Calculated properties

amorphous InGaZnO4, Ga atom (bonded to 4 O; 2.21 Å from the defect) at an O vacancy holding one H (charge -1; as H on metal; the missing O was bonded to 3 In and 1 Ga; nearest metals Ga at 1.5 Å, Zn at 1.9 Å, Ga at 2.2 Å, Zn at 3.2 Å and Ga at 3.3 Å)
functional: HSE06 on r2SCAN geometries
remark: such values missed their lab check; a learned potential made the glass; metals trap two of the electrons, and in HSE06 such forms are almost never as stable as charge +1
gallium-71 quadrupolar coupling C_Q: 25.3 MHz

amorphous indium gallium zinc oxide with an atomic ratio of In:Ga:Zn = 1:3:2, Ga atom (with a share of the trapped electrons; neighbours O at 1.85, 2.01 and 2.08 Å; nearest metal Zn at 2.57 Å; 1.59 Å from the defect) at an O vacancy holding one H (charge -1; as H on metal; the missing O was bonded to 1 In, 1 Ga and 1 Zn; nearest metals Zn at 1.5 Å, Ga at 1.6 Å, In at 2.4 Å, Ga at 3.1 Å and Zn at 3.3 Å)
functional: LAK on r2SCAN geometries
remark: such values missed their lab check; a learned potential made the glass; the structure isn't a minimum in HSE06; metals trap two of the electrons, and in HSE06 such forms are almost never as stable as charge +1
gallium-71 quadrupolar coupling C_Q: -30.3 MHz
quadrupole asymmetry parameter η: 0.58